DFT results

Dy1 Rh1 Si1(101) surface (Pnma) by r²SCAN => work function Φ 2.9 eV
Ba2 H1 Pd1(100) surface (I4<sub>1</sub>/amd) by r²SCAN => work function Φ 2.2 eV